Task: estimate the DFT-r2SCAN result for Sn substituting for Sb in Sr2Rh5Sb4 (Fmmm) (1 in 12).
Answer: a 5.915 Å, cell parameter along the b axis 10.55 Å, cell length c 15.58 Å, mean dopant–neighbour distance over the 5 closest atoms 2.645 Å and relative variation of the volume per atom -0.056 %

Q: What does DFT-r2SCAN give for Ga2Al2PAs3 (Cm)?
A: The a is 11.23 Å, the cell parameter along the b axis is 7.951 Å and the cell length c is 9.733 Å.

Q: What does DFT-r2SCAN give for Al substituting for Pb (site 1 of 8) in Pb8S3Se3Te2 (Pm) (1 in 16)?
A: The a is 7.516 Å, the cell parameter along the b axis is 4.391 Å, the cell length c is 14.45 Å, the mean dopant–neighbour distance over the 6 closest atoms is 2.639 Å and the relative variation of the volume per atom is -0.702 %.

Q: What does DFT-r2SCAN give for Au2SiTe4 (I-42m)?
A: The a is 5.927 Å, the cell length c is 12.06 Å, the density is 7.311 g/cm³, the mean nearest-neighbor separation is 2.587 Å and the smallest interatomic separation is 2.541 Å.